We ran DFT (r2SCAN) on Ho5Mg24 (space group No. 217) and found that its λ at the reflectance dip is 510 nm and its reflectance at the local minimum of the reflection spectrum is 67 %.

We ran DFT (r2SCAN) on Mg4Zr3 (space group No. 139) and found that its λ at the reflectance dip is 480 nm and its reflectance at the local minimum of the reflection spectrum is 54 %.

When La2SbSe5 (space group Pbam) is calculated with r2SCAN+rVV10, the λ at the reflectance dip is 440 nm and the reflectance at the local minimum of the reflection spectrum is 35 %.

When DyMgIn (space group No. 189) is calculated with DFT (r2SCAN), the λ at the reflectance dip is 580 nm and the reflectance at the local minimum of the reflection spectrum is 58 %.

We ran DFT (r2SCAN) on Ti4GeC2Bi (space group P-6m2) and found that its λ at the reflectance dip is 440 nm and its reflectance at the local minimum of the reflection spectrum is 43 %.

When VCo3 (space group Pm-3m) is calculated with DFT (r2SCAN), the λ at the reflectance dip is 500 nm and the reflectance at the local minimum of the reflection spectrum is 61 %.

We ran DFT (r2SCAN) on Y6CSe5 (space group No. 12) and found that its λ at the reflectance dip is 530 nm and its reflectance at the local minimum of the reflection spectrum is 13 %.

We ran DFT (r2SCAN) on YRh2Ge (space group No. 139) and found that its λ at the reflectance dip is 480 nm and its reflectance at the local minimum of the reflection spectrum is 47 %.